{"compound": "rock-salt PbTe", "space_group": "Fm-3m", "system": "-2% uniaxial strain along [001]", "method": "PBE", "strain energy Es [meV atom⁻¹]": 5.028, "uniaxial tensile stress (negative in compression) [GPa]": -2.365}
{"compound": "orthorhombic SnAuNi2", "space_group": "Cmcm, #63", "system": "+1.2% uniaxial strain along [100]", "method": "PET-MAD-S 1.6 (machine-learned potential)", "strain energy Es [meV atom⁻¹]": 0.155, "uniaxial tensile stress (negative in compression) [GPa]": 0.277}
{"compound": "orthorhombic ordered Cd0.25Hg0.5Zn0.25Te", "space_group": "Pmm2, #25", "system": "-1.2% uniaxial strain along [001]", "method": "rev-vdW-DF2", "strain energy Es [meV atom⁻¹]": 0.469, "uniaxial tensile stress (negative in compression) [GPa]": -0.247}
{"compound": "C16 Zr2Ni", "space_group": "I4/mcm", "system": "-4.5% uniaxial strain along [100], other dimensions held", "method": "EAM (force field)", "strain energy Es [meV atom⁻¹]": 18.99, "uniaxial tensile stress (negative in compression) [GPa]": -8.138}
{"compound": "trigonal Al2GaN3", "space_group": "P3m1, #156", "system": "+3% shear strain between [11-20] and [1-100]", "method": "r2SCAN", "strain energy Es [meV atom⁻¹]": 4.379, "shear stress τ [GPa]": 4.282}
{"compound": "monoclinic Ni2FeTi2Zr", "space_group": "P21/m, #11", "system": "+1% biaxial strain in the (001) plane", "method": "PET-OMAD-S (machine-learned potential)", "strain energy Es [meV atom⁻¹]": 1.833, "average in-plane stress (tensile positive) [GPa]": 2.048}
{"compound": "hexagonal ordered Na0.5Li0.5Te", "space_group": "P63/mmc, #194", "system": "+1.5% biaxial strain in the (0001) plane, other dimensions held", "method": "PBEsol", "strain energy Es [meV atom⁻¹]": 2.044, "average in-plane stress (tensile positive) [GPa]": 0.818}
{"compound": "tetragonal RuWN", "space_group": "P4/nmm, #129", "system": "-2.4% uniaxial strain along [100]", "method": "PET-OMat-S (machine-learned potential)", "strain energy Es [meV atom⁻¹]": 11.77, "uniaxial tensile stress (negative in compression) [GPa]": -13.83}
{"compound": "tetragonal NiFeMn2", "space_group": "P4/mmm, #123", "system": "-2.25% biaxial strain in the (100) plane, other dimensions held", "method": "MEAM (force field)", "strain energy Es [meV atom⁻¹]": 12.26, "average in-plane stress (tensile positive) [GPa]": -7.776}
{"compound": "Pd2SiGe", "space_group": "P21", "system": "-1% uniaxial strain along [010]", "method": "PET-MAD-S 1.6 (machine-learned potential)", "strain energy Es [meV atom⁻¹]": 0.601, "uniaxial tensile stress (negative in compression) [GPa]": -1.110}
{"compound": "ordered W0.5Mo0.5Te2", "system": "two-dimensional crystal, +1% biaxial strain in its plane", "method": "Stillinger-Weber (force field)", "strain energy Es [meV atom⁻¹]": 2.354, "mean in-plane 2D stress (positive = tensile) [N/m]": 1.006}
{"compound": "trigonal In3NiPd", "space_group": "P3m1, #156", "system": "+1.5% uniaxial strain along [0001]", "method": "PET-OMAD-S (machine-learned potential)", "strain energy Es [meV atom⁻¹]": 1.955, "uniaxial tensile stress (negative in compression) [GPa]": 2.186}